Simulation summary

- amorphous In-Ga-Zn-O (In:Ga:Zn = 4:1:1), In atom (bonded to 5 O and 1 H; to 6 O without the defect; 1.81 Å from the defect) at interstitial H (charge -1; as H on metal; nearest metals Zn at 1.8 Å, In at 1.8 Å, In at 2.8 Å, Ga at 2.9 Å and In at 3.0 Å): LAK on r2SCAN geometries (remark: such values missed their lab check, which had only other elements; a learned potential made the glass; usually not the lowest form at this charge) ¹¹⁵In quadrupolar coupling constant C_Q 235 MHz
- COOH adsorbed on the Mo(110) surface precovered with 5.3 × 10^14 Br atoms/cm², simulation cell of 1.12 nm² in the surface plane: rev-vdW-DF2 (remark: this method missed its lab check on clean surfaces; the layer rearranges into a higher form than its reference, and a lower one may exist) E_form (ref. H2O(g), CH4(g), H2(g)) 0.92 eV, ΔΔE_ads vs. clean surface (positive = weaker binding) 0.36 eV